Computed values

We ran PBEsol ΔSCF on r2SCAN+rVV10 geometries on a C atom (bonded to 3 C and Hf; one of 2 alike) of intact adsorbed Hf(MeCp)2Me(OMe) on amorphous SiO2 with 4.1 F per nm² (coverage 0.69 per nm²) (remark: not checked against measurements; one small patch, and a learned potential made the glass; the surface is metastable, as it has a lower form; partly dissociated, with a bond stretched by over 18%) and found that its core-level C 1s binding-energy shift (relative to C bonded to 3 C and Hf in gaseous Hf(MeCp)2Me(OMe)) is 0.50 eV. We ran r2SCAN ΔSCF on r2SCAN+rVV10 geometries on a C atom (bonded to H, N and C; one of 2 alike) of intact adsorbed pyridine on fluorinated (101) surface of anatase TiO2 carrying 5.2 terminal (singly bonded) and 5.2 bridging F per nm² (coverage 0.86 × 10¹⁴ cm⁻²) (remark: not checked against measurements) and found that its C 1s core-level shift relative to the C bonded to H, N and C in gas-phase pyridine is 0.80 eV, its initial-state part of the C 1s shift (relative to C bonded to H, N and C in gaseous pyridine) is 2.21 eV and its final-state (screening) part of the C 1s shift (relative to C bonded to H, N and C in gaseous pyridine) is -1.41 eV. We ran PBEsol ΔSCF on r2SCAN+rVV10 geometries on a C atom (bonded to 3 H and C; one of 2 alike) of intact adsorbed iPrOH on clean Cu(100) (coverage 0.99 × 10¹⁴ cm⁻²) (remark: not checked against measurements; the hole is probably overscreened in this small cell) and found that its core-level C 1s binding-energy shift (relative to C bonded to 3 H and C in gaseous iPrOH, a mean over 2 such atoms, after adding the adsorbate-free surface's work function) is -0.46 eV. We ran HSE06 ΔSCF on r2SCAN+rVV10 geometries on a C atom (in a molecule with no bond to the surface; bonded to 2 O and C) of intact adsorbed acetic acid on amorphous Si3N4 with areal densities of 4.3 × 10¹⁴ NH2/cm² and 4.3 × 10¹⁴ NH/cm² (coverage 0.86 × 10¹⁴ cm⁻²) (remark: not checked against measurements; one small patch, and a learned potential made the glass; the surface is metastable, as it has a lower form; less sure, as electrons probably drifted into a level that the hole pulls down) and found that its C 1s BE shift (reference: C attached to C and 2 O in AcOH vapor) is -2.28 eV. When a C atom (in C2H6N; bonded to 3 H and N; one of 2 alike) of the adsorbed product of the step Zr(NMe2)4 → Zr(NMe2)3* + NMe2* on bare monoclinic-phase HfO2 (-111) substrate (coverage 0.76 × 10¹⁴ cm⁻²) is calculated with r2SCAN ΔSCF on r2SCAN+rVV10 geometries (remark: not checked against measurements; the product may have lower forms), the C 1s BE shift relative to the average over 8 C atoms with 3 H and one N neighbor in free Zr(NMe2)4 molecules is -1.00 eV, the initial-state part of the C 1s shift (relative to C bonded to 3 H and N in gaseous Zr(NMe2)4, a mean over 8 such atoms) is 0.07 eV and the final-state contribution to the C 1s core-level binding-energy shift relative to C bonded to 3 H and N in gas-phase Zr(NMe2)4, averaged over 8 such atoms is -1.07 eV. When a C atom (bonded to H and 2 C) of intact adsorbed Pt(MeCp)Me3 on bare Si(100), with buckled dimers (p(2×2)) (coverage 0.85 per nm²) is calculated with r2SCAN ΔSCF on r2SCAN+rVV10 geometries (remark: not checked against measurements; partly dissociated, with a bond stretched by over 18%; at best metastable, as a reacted form is lower), the core-level C 1s binding-energy shift (relative to C bonded to H, 2 C and Pt in gaseous Pt(MeCp)Me3, 1.43, 1.43 and 2.33 Å from its heavy neighbours) is -0.99 eV, the initial-state part of the C 1s shift (relative to C bonded to H, 2 C and Pt in gaseous Pt(MeCp)Me3, 1.43, 1.43 and 2.33 Å from its heavy neighbours) is 0.48 eV and the final-state (screening) part of the C 1s shift (relative to C bonded to H, 2 C and Pt in gaseous Pt(MeCp)Me3, 1.43, 1.43 and 2.33 Å from its heavy neighbours) is -1.47 eV.